Calculated properties

r2SCAN gives Si substituting for Ni at the Σ5 (210)[001] symmetric tilt grain boundary in fluorite NiSi₂ (most stable site, one antisite atom per 1.30 nm²) a nearest-neighbour Si-Ni distance of the antisite atom of 2.28 angstrom, a distance from the Si antisite atom to the nearest other Si atom of 2.34 angstrom, a Bader charge on the Si antisite atom of 0.23 e and a volume of the Voronoi polyhedron around the Si antisite atom of 13.9 Å^3.